Simulation summary

In$_2$GaAl$_2$N$_5$ (I$\bar{4}$m2, No. 119), neutral nitrogen monovacancy (next to 2 Al and 2 In), 50-atom cell by HSE06 → computed largest gap near E$_F$ 2.464 eV, computed E$_{gap}$ (HOMO-LUMO) 0.000 eV
In$_5$Al$_3$P$_3$As$_5$ (Pm, No. 6), neutral arsenic-on-phosphorus antisite (next to 3 Al and 1 In), 32-atom cell by AM05 → computed largest gap near E$_F$ 0.734 eV, computed E$_{gap}$ (HOMO-LUMO) 0.734 eV